Calculated properties

compound & case & theory & remark & result \\
\hline
oxygen vacancy near the a-Al2O3/a-In3GaZn2O8 interface & 5.2 Å deep in the a-Al2O3 layer measured from interface 1, bonded to 4 Al & HISS & one site in one model; one charge is only metastable; a nearby site is lower; a lower state of another sort isn't counted; a lower structure may be missing; the same calculation in HSE06 missed its lab check & (+2/+1) charge transition level above the VBM of amorphous In3GaZn2O8 4.59 eV; (+2/0) charge transition level above the VBM of amorphous In3GaZn2O8 4.21 eV \\
an O vacancy near the interface of amorphous HfO2 on amorphous In3GaZn2O8 & 3.4 Å into the amorphous HfO2 from interface 1, at a site bonded to 3 Hf & DFT-HSE06 & one site in one model; one charge is only metastable; the defect moves or rebonds away from this site; not converged with the cell's size; a lower structure may be missing; this method missed its lab check & (+2/+1) charge transition level above the VBM of amorphous In3GaZn2O8 3.81 eV; (+2/+1) charge transition level below the CBM of amorphous In3GaZn2O8 -1.54 eV; (+2/+1) charge transition level above the VBM of amorphous HfO2 4.25 eV; (+2/+1) charge transition level below the CBM of amorphous HfO2 1.30 eV; (+2/0) charge transition level above the VBM of amorphous In3GaZn2O8 3.50 eV; (+2/0) charge transition level below the CBM of amorphous In3GaZn2O8 -1.24 eV \\